First-principles data

With r2SCAN meta-GGA, we obtain for Sc<sub>5</sub>S<sub>7</sub> in C2/m a resistivity at 300 K of a square wire 8 nm wide in r2SCAN, with any correction for spin-orbit coupling of 57.7 μΩ cm, a Drude lifetime of the electrons at 300 K in r2SCAN, with any correction for spin-orbit coupling of 14.2 fs, a phonon-limited resistivity at 77 K by Ziman's formula in r2SCAN, with any correction for spin-orbit coupling of 8.28 μΩ cm, a plasma energy in r2SCAN, with any correction for spin-orbit coupling of 2.05 eV, a rise of the phonon-limited resistivity with temperature at 300 K in r2SCAN, with any correction for spin-orbit coupling of 0.395 % per K and a ratio of the highest to the lowest resistivity by direction of 10.36. Calculations on RhMn<sub>2</sub> (001) in Cmcm with r2SCAN meta-GGA yield a work function of 4.20 eV. Calculations on Mg2Ge2As3P in C2 with r2SCAN meta-GGA yield a static dielectric constant of 11.7. Calculations on CoNbSi in Pnma with phonons alone in PBEsol, at 300 K yield a mean free path of electrons at 300 K of 10.2 nm. With r2SCAN meta-GGA, we obtain for CdPtSr (112) in Pnma a surface energy of 0.79 J/m2. In the lab, KIO3 (P1) shows an optical gap of 4.02 eV (single crystal, 298 K, optical absorption edge). With HSE06 hybrid DFT, we obtain for KIO3 in R3c a calculated least direct gap of 4.12 eV. With r2SCAN meta-GGA, we obtain for spinel Ti<sub>2</sub>LiO<sub>4</sub> in Fd-3m a density of 3.75 g/cm³, an energy above competing phases of -11 meV/atom, a cohesive energy of 6.29 eV/atom and a states at Fermi level of 0.28 per eV per atom. In the lab, SrGeOSe2 (P212121) shows a density of 4.6 g/cm³ (orthorhombic, calculated from X-ray cell). Calculations on SrGeOSe<sub>2</sub> in P2<sub>1</sub>2<sub>1</sub>2<sub>1</sub> with r2SCAN+rVV10 yield a density of 4.61 g/cm³, an energy above competing phases of -28 meV/atom and a cohesive energy of 4.51 eV/atom.